DFT-PBEsol predicts that Sn3Ge12Si in R3m (-0.8% biaxial strain in the (0001) plane) has an average volume per atom of 24.5 Å³/atom.
SOGGA11 predicts that Co<sub>3</sub>Pt<sub>5</sub> in Cmmm (AFM, alternating (100) planes) has an average volume per atom of 14.0 Å³/atom.
DFT-r2SCAN gives HfTi<sub>2</sub>N in Cmc2<sub>1</sub> an average volume per atom of 14.9 Å³/atom.
vdW-DF-C09 gives WCl<sub>3</sub>Br in C2/m an average volume per atom of 23.1 Å³/atom.